Compound; Symmetry; Case; Functional; Remark; Result; experimental value
InGa5PAs5; P2; Cd substituting for Ga (site 2 of 3), 1 in 10; DFT (PBEsol); -; calculated E_gap (HOMO-LUMO) 0.000 eV; -
YGa2AlN4; Pmm2; -; r2SCAN meta-GGA; -; "lattice parameter a 3.293 Å; cell parameter along the b axis 6.864 Å; c-axis length 4.433 Å"; -
Sc3Zr; P4/mmm; (110) surface, 6.8 Å film; HSE06 hybrid DFT; -; electron work function 2.9 eV; -
Pd2Ag5; C2/m; -; EAM (force field); -; bulk elastic modulus 115 GPa; -
RhSn4; I41/acd; (110) face, 6.6 Å film; r2SCAN meta-GGA; -; electron work function 4.4 eV; -
Hf2TiWNi2Si6; Cm; -; PET-OMat-S (machine-learned potential); -; "isotropic aggregate VS 2.912 km/s; elastic Debye temperature θD 392.2 K"; -
Pt; P63/mmc; (0001) face, 11.5 Å film; r2SCAN meta-GGA; -; surface energy γ 1.5 J m-2; Pt (Fm-3m): mean surface energy 2.28 J/m² (at the melting point)
Ir3NiSi2; P-4m2; neutral Ir-on-Si antisite, 24-atom cell; DFT (PBEsol); -; DOS within ~0.4 eV of EF 0.660 states/eV per atom; -
SrCaGa4; F-43m; Na substituting for Sr, 12.5% Na; r2SCAN meta-GGA; -; mean dopant-site bond length (CN = 16) 3.309 Å; -
YFeC; P42/mmc; Sr(Y) defect, 1 in 8; r²SCAN+rVV10; -; substitution energy 2.2 eV; -
CaAg6Ga4; P-6m2; Cd substituting for Ga (9-fold site), 1 in 12; PET-OMat-S (machine-learned potential); -; substitution energy 0.3 eV; -
Cu2Bi2O2SSe; P4mm; freestanding sheet, 3 layers; r²SCAN+rVV10; -; cleaving energy 2.6 J m-2; -
Ta3WS7Se; Cm; neutral Ta vacancy (site 3 of 3), 36-atom cell, from the pure elements; PET-OMat-S (machine-learned potential); doubtful: it includes the strain energy of another functional's geometry; formation enthalpy 5.6 eV; -
Cs3KAg2Sb2; Pm; V(Sb)× defect (9-fold site), 32-atom cell, from the pure elements; HSE06 hybrid DFT; -; formation enthalpy 3.0 eV; -
Mg4AgIn5; P4/mmm; (110) face, 4.5 Å film; r²SCAN+SOC; doubtful; DOS within ~0.2 eV of EF 0.433 states/eV per atom; -
Ga2S3; I41md; Ge(Ga) defect, 6.25% Ge; r2SCAN meta-GGA; -; "lattice parameter a 6.811 Å; c-axis length 10.61 Å; mean dopant-site bond length (CN = 4) 2.418 Å; change in cell volume per atom 0.623 %"; -
InGaGe2Te6; P312; -; SCAN+rVV10; -; calculated band gap 0.4 eV; -
AgCu2PS4; Pmn21; Ni substituting for Ag, 1 in 4; r2SCAN meta-GGA; -; substitution energy 0.3 eV; -
MgSn2; R32; neutral Sn-on-Mg antisite, 24-atom cell; r2SCAN meta-GGA; doubtful; DOS within ~0.4 eV of EF 0.403 states/eV per atom; -
ScZrSnC; P-3m1; Lu substituting for Sc, 1 in 8; r²SCAN+SOC; -; DOS within ~0.4 eV of EF 0.368 states/eV per atom; -
M-type GdTaO4; C2/c; Nb substituting for Gd, 1 in 4; DFT (PBEsol); -; "lattice parameter a 6.910 Å; cell parameter along the b axis 10.83 Å; c-axis length 5.036 Å; mean dopant-site bond length (CN = 8) 2.256 Å; change in cell volume per atom -3.602 %"; -
SrCuZn3; Cmcm; -; HSE06 hybrid DFT; -; DOS within ~0.2 eV of EF 0.469 states/eV per atom; -
Cs5F4Cl; C2/m; (100) face, 12.5 Å film; DFT (PBEsol); -; surface energy γ 0.2 J m-2; -
ScAlO3 perovskite; Pnma; (100) surface, 10.4 Å film; HISS; -; calculated band gap 5.7 eV; -
Ba3Cu4Sb4; C2/m; -; DFT (PBEsol); -; elastic Debye temperature θD 237.7 K; -
Sc5Ru4In; P4/mmm; (110) face, 9.1 Å film; HSE06 hybrid DFT; doubtful: it includes the strain energy of another functional's geometry; surface energy γ 1.9 J m-2; -
Y5AuSe4; I4/m; (100) surface, 13.6 Å film; DFT (PBEsol); -; electron work function 2.9 eV; -
Sn5SSe4; C2/m; (110) surface, 7.9 Å film; HSE06 hybrid DFT; -; calculated Eg^dir 1.100 eV; -
Sr2CaAs2O8; R-3m; -; r²SCAN+D4; doubtful: it includes the strain energy of another functional's geometry; ΔHf -2.6 eV/atom; -
Mo2N; Pmmn; (100) surface, 7.2 Å film; MVS; -; DOS within ~0.2 eV of EF 0.637 states/eV per atom; -
Ca2CdSb2; Pnma; (010) face, 6.9 Å film; DFT (PBEsol); -; VBM depth below vacuum 4.1 eV; -
RbK2P; Fm-3m; (110) face, 11.2 Å film; DFT-LDA; -; VBM depth below vacuum 2.6 eV; -